DFT results

Task: estimate the vdW-DF2 result for CF2 on the 0.25 ML hcp-O (2×2) precovered Ru(0001) surface (undissociated, 0.99 molecules/nm²) (remark: at best metastable, as a reacted form is lower in r2SCAN+rVV10).
Answer: shortest bond from adsorbate C to surface Ru 2.10 Å